DFT results

Formula, Method, Remark, Result
cubic HfB12(111)/1T-PtTe2(0001) junction, r2SCAN+rVV10, -, interfacial work of separation 0.94 J/m²; shortest interatomic distance across the interface 2.28 Å; Φ(HfB12) − Φ(PtTe2) 1.20 eV
grossite CaAl4O7(110)/cubic Ge(111) stack, r2SCAN+rVV10 with HSE06 band edges, -, valence-band edge of CaAl4O7 above that of Ge -4.27 eV; conduction-band edge of CaAl4O7 above that of Ge 0.93 eV
bilayer GaS, r2SCAN+rVV10, this method failed a lab check: work of separation, work of adhesion 0.24 J/m²
"ReSi on top of Si(110), with Sc segregated at the interface", r2SCAN with HSE06 band edges, this method failed its lab check, n-SBH 0.60 eV; p-SBH 0.51 eV
zinc-blende ZnTe(110)/cubic TbNiSb(110) stack, r2SCAN+rVV10 with HSE06 band edges, 4f levels left out, valence-band edge of ZnTe above that of TbNiSb -1.08 eV; conduction-band edge of ZnTe above that of TbNiSb 0.50 eV
Cd0.375Mg0.625S0.0625Te0.9375/CdTe heterojunction grown on CdTe(001), HSE06 with spin–orbit coupling, -, conduction-band edge of CdTe above that of Cd0.375Mg0.625S0.0625Te0.9375 -0.529 eV; valence-band edge of Cd0.375Mg0.625S0.0625Te0.9375 above that of CdTe -0.356 eV; calculated bandgap of Cd0.375Mg0.625S0.0625Te0.9375 2.151 eV; calculated bandgap of CdTe 1.266 eV
"a-ZrO2 with a largely disordered Au3Al overlayer, interfacial oxygen 4.5 nm⁻²", r2SCAN, a learned potential made the glass, Φm of the separated electrode 5.811 eV
a-Hf0.9B0.1O1.95/Si, r2SCAN with hybrid band edges, a learned potential made the glass; this method failed its lab check, conduction band discontinuity (Hf0.9B0.1O1.95 relative to Si) 1.274 eV; valence band discontinuity (hole barrier) 3.879 eV
Ir(001)/K-terminated KMgF3(001), r2SCAN+rVV10, this method failed a lab check: a work of adhesion's change between two substrates, interfacial work of separation 0.39 J/m²; work of adhesion (limited to the metal's work of cohesion) 0.39 J/m²; Young contact angle θY 153 degrees
Rh(111)/anatase-structured TiO2(101), r2SCAN+rVV10, this method failed a lab check: a work of adhesion's change between two substrates, interfacial work of separation 1.16 J/m²; work of adhesion (limited to the metal's work of cohesion) 1.16 J/m²; Young contact angle θY 124 degrees
Be(0001)/VB(111), r2SCAN+rVV10, -, interfacial work of separation 4.63 J/m²; work of adhesion (limited to the metal's work of cohesion) 3.99 J/m²; Young contact angle θY 0 degrees; interfacial distance 1.42 Å
Pd(001)/WO3(010), r2SCAN+rVV10 with HSE06 band edges, -, n-SBH 0.11 eV
P42/mnm FeF2(101) on C2/c CaAl4O7(100), r2SCAN+rVV10 with HSE06 band edges, -, valence-band edge of FeF2 above that of CaAl4O7 2.22 eV; conduction-band edge of FeF2 above that of CaAl4O7 0.05 eV
TaN(10-10) [P-62m]/rhombohedral Fe2O3(0001) junction, r2SCAN+rVV10, this method failed a lab check: work of separation, interfacial work of separation 4.09 J/m²
amorphous Hf0.8Al0.2O1.9 on monolayer MoSe2, r2SCAN, a learned potential made the glass; this method failed its lab check, density of the dielectric 7.823 g/cm³; insulator ε∞ 3.777
cubic ZnS(110)/orthorhombic BaZnOS(010) junction, r2SCAN+rVV10, -, interfacial work of separation 0.32 J/m²; shortest interatomic distance across the interface 2.44 Å; interfacial dipole shift 0.73 eV
a-Al0.6Sr0.4O1.3/GaN, dielectric-dependent PBE0, a learned potential made the glass, calculated insulator bandgap Eg 6.157 eV
hexagonal V2AlC(0001)/β-Zr2N2S(0001) junction, r2SCAN+rVV10, this method failed a lab check: work of separation, interfacial work of separation 3.99 J/m²
I4/mmm WSi2(001) on R-3m AgInO2(01-12), r2SCAN+rVV10, -, shortest interatomic distance across the interface 1.70 Å; interfacial dipole shift 0.53 eV
cubic ScPd3(110) on a hexagonal CaTa4O11(11-20) substrate, r2SCAN+rVV10 with HSE06 band edges, this method failed a lab check: a barrier's change between two metals on one substrate, n-SBH 0.70 eV; p-SBH 4.25 eV
hcp Os(0001)/monoclinic Nb2O5(100) junction, r2SCAN+rVV10, -, shortest interatomic distance across the interface 2.04 Å; interfacial dipole shift -0.37 eV
AuGa2 on top of AlAs(001), r2SCAN, -, interface energy per unit area 0.67 J/m²
Pm-3m NbIr3(111) on R-3m MgB9N(0001), r2SCAN+rVV10 with HSE06 band edges, this method failed a lab check: a barrier's change between two metals on one substrate, n-SBH 1.32 eV; p-SBH 1.03 eV
cubic BP(110)/SiC(110) [F-43m] stack, r2SCAN+rVV10 with dielectric-dependent hybrid r2SCAN band edges, -, valence-band edge of BP above that of SiC 1.69 eV